- In₄Al₃As₄Bi₃ (space group No. 160), with the lattice vectors of In₄Al₃As₄Sb₃: r²SCAN nearest-neighbor distance averaged over all atoms 2.597 Å, mean distance d_avg of the 4 nearest atoms from the Bi site 2.760 Å
- InSbSe₄ (space group No. 12), with the lattice vectors of RhSbSe₄: rVV10 nearest-neighbor distance averaged over all atoms 2.756 Å, mean distance d_avg of the 6 nearest atoms from the In site 2.763 Å
- Nb₃MoN₄ (space group No. 187), ε_biax = +1.5% in the (0001) plane, all other strains zero: r²SCAN nearest-neighbor distance averaged over all atoms 2.212 Å, minimum first-shell distance around Mo 2.193 Å, longest Mo–X distance (X = first-shell neighbor) 2.193 Å
- CrB-type ScSi (space group Cmcm), +3% biaxial strain in the (100) plane, other dimensions held: r²SCAN nearest-neighbor distance averaged over all atoms 2.653 Å, minimum first-shell distance around Sc 2.815 Å, longest Sc–X distance (X = first-shell neighbor) 2.998 Å
- HfTi₂Cr₂N₅ (space group No. 160), ε_biax = -3.6% in the (101̄0) plane, all other strains zero: r²SCAN nearest-neighbor distance averaged over all atoms 2.049 Å, minimum first-shell distance around Cr 2.010 Å, longest Cr–X distance (X = first-shell neighbor) 2.094 Å
- Cs₂PbHgCl₆ (space group No. 225), uniaxial [111] strain of -3.6%, laterally clamped: HSE06 nearest-neighbor distance averaged over all atoms 2.887 Å, minimum first-shell distance around Cl 2.644 Å, longest Cl–X distance (X = first-shell neighbor) 2.804 Å
- beta-MoSi₂ (space group No. 180), uniaxial [112̄0] strain of -1.5%, laterally clamped: HSE06 nearest-neighbor distance averaged over all atoms 2.538 Å, minimum first-shell distance around Si 2.533 Å, longest Si–X distance (X = first-shell neighbor) 2.662 Å
- Ag₃VO₄ (space group No. 215), with the lattice vectors of Ag₃PO₄: r²SCAN nearest-neighbor distance averaged over all atoms 1.920 Å, mean distance d_avg of the 4 nearest atoms from the V site 1.717 Å